Computed values

With GGA-PBEsol, we obtain for SnZr4PN2 [P-6m2] (remark: without LO-TO splitting) a highest optical phonon frequency at Γ of 505 cm⁻¹.
With rMS-RPBEl, we obtain for AlBAs2 [P-4m2] a calculated lowest direct bandgap of 0.831 eV.
Calculations on SnLiCa [I4/mmm] with r²SCAN yield a formation energy from the elements of -0.53 eV atom⁻¹.
Calculations on MoZrSi2 [Pmm2] with MGGAC yield a near-Fermi-level density of states (DOS, window half-width ≈ 0.2 eV) of 0.435 states/eV per atom and an avg. Fermi velocity vF of 5.719 10⁵ m/s.